Simulation summary

## AlP (aluminum phosphide) in No. 216, on the lattice of AlAs
LDA results
Hill-averaged shear modulus GH: 45.06 GPa
aggregate Young's modulus Y (VRH): 106.1 GPa
elastic modulus C11: 99.24 GPa
elastic modulus C12: 32.43 GPa
elastic modulus C44: 55.07 GPa

## palmierite-type strontium orthovanadate
GGA-PBEsol results
Hill-averaged shear modulus GH: 36.34 GPa
aggregate Young's modulus Y (VRH): 96.07 GPa
elastic modulus C11: 122.8 GPa
elastic modulus C12: 53.22 GPa
elastic modulus C13: 69.34 GPa

## Hg2SSe in No. 166
PET-MAD-S 1.6 (machine-learned potential) results
Hill-averaged shear modulus GH: 15.26 GPa
aggregate Young's modulus Y (VRH): 42.46 GPa
elastic modulus C11: 89.29 GPa
elastic modulus C12: 55.40 GPa
elastic modulus C13: 50.30 GPa
elastic modulus C33: 96.39 GPa

## CoPt in No. 221
EAM (force field) results
remark: doubtful: the cell is unstable against strain in DFT
Hill-averaged shear modulus GH: 40.96 GPa
aggregate Young's modulus Y (VRH): 116.1 GPa
elastic modulus C11: 245.7 GPa
elastic modulus C12: 226.7 GPa
elastic modulus C44: 95.87 GPa
ν_VRH: 0.417
experiment: CoPt (phase not stated): Young's modulus = 196.13 GPa (tempered after quenching, partly ordered)

## AlAsO4 (aluminum arsenate) in No. 82, on the lattice of AlPO4
GGA-PBEsol results
Hill-averaged shear modulus GH: 16.17 GPa
aggregate Young's modulus Y (VRH): 39.80 GPa
elastic modulus C11: 56.97 GPa
elastic modulus C12: -7.09 GPa
elastic modulus C13: 20.47 GPa

## wurtzite BeTe in P63mc
GGA-PBE results
remark: doubtful
Hill-averaged shear modulus GH: 39.25 GPa
aggregate Young's modulus Y (VRH): 106.1 GPa
elastic modulus C11: 172.9 GPa
elastic modulus C12: 99.05 GPa
elastic modulus C13: 79.66 GPa
elastic modulus C33: 210.2 GPa

## CuAlSn2O6 in No. 146
rigid-ion Morse (force field) results
Hill-averaged shear modulus GH: 67.90 GPa
aggregate Young's modulus Y (VRH): 178.9 GPa
elastic modulus C11: 310.8 GPa
elastic modulus C12: 107.6 GPa
elastic modulus C13: 86.21 GPa
elastic modulus C33: 293.3 GPa

## InAlP2 in No. 156, on the lattice of GaAlP2
GGA-PBEsol results
Hill-averaged shear modulus GH: 31.09 GPa
aggregate Young's modulus Y (VRH): 85.89 GPa
elastic modulus C11: 165.2 GPa
elastic modulus C12: 105.5 GPa
elastic modulus C13: 86.18 GPa

## Hg4S3Te in No. 156
PET-MAD-S 1.6 (machine-learned potential) results
Hill-averaged shear modulus GH: 13.51 GPa
aggregate Young's modulus Y (VRH): 37.11 GPa
elastic modulus C11: 67.09 GPa
elastic modulus C12: 41.47 GPa
elastic modulus C13: 34.73 GPa
elastic modulus C33: 82.97 GPa

## Fe2PtNi in No. 139
PET-OMat-S (machine-learned potential) results
Hill-averaged shear modulus GH: 130.9 GPa
aggregate Young's modulus Y (VRH): 255.6 GPa
elastic modulus C11: 187.1 GPa
elastic modulus C12: 61.68 GPa
elastic modulus C13: 18.66 GPa
elastic modulus C33: 167.2 GPa

## Cs2TaNbO6 in No. 25
GGA-PBE results
Hill-averaged shear modulus GH: 29.69 GPa
aggregate Young's modulus Y (VRH): 77.25 GPa
ν_VRH: 0.301
polycrystalline longitudinal sound velocity: 4.289 km/s
speed of sound (shear waves, polycrystal): 2.289 km/s

## Cd5HgS3Te3 in No. 156
PET-MAD-S 1.6 (machine-learned potential) results
Hill-averaged shear modulus GH: 12.06 GPa
aggregate Young's modulus Y (VRH): 33.23 GPa
elastic modulus C11: 64.56 GPa
elastic modulus C12: 36.28 GPa
elastic modulus C13: 32.07 GPa
elastic modulus C33: 75.91 GPa

## TlAlSb2 in P-4m2
GGA-PBEsol results
Hill-averaged shear modulus GH: 20.86 GPa
aggregate Young's modulus Y (VRH): 54.02 GPa
elastic modulus C11: 76.08 GPa
elastic modulus C12: 23.18 GPa
elastic modulus C13: 34.11 GPa
elastic modulus C33: 60.40 GPa

## Fe4Co3Mn in Cmmm
MACE-MPA-0 (machine-learned potential) results
Hill-averaged shear modulus GH: 90.88 GPa
aggregate Young's modulus Y (VRH): 233.2 GPa
ν_VRH: 0.283
polycrystalline longitudinal sound velocity: 6.070 km/s
speed of sound (shear waves, polycrystal): 3.340 km/s
θD from the mean sound velocity: 489.7 K

## Cs5RbI6 in No. 10
WC results
Hill-averaged shear modulus GH: 9.20 GPa
aggregate Young's modulus Y (VRH): 22.76 GPa

## rock-salt rubidium hydride
rev-vdW-DF2 results
Hill-averaged shear modulus GH: 9.71 GPa
aggregate Young's modulus Y (VRH): 23.12 GPa
elastic modulus C11: 29.53 GPa
elastic modulus C12: 3.92 GPa
elastic modulus C44: 8.06 GPa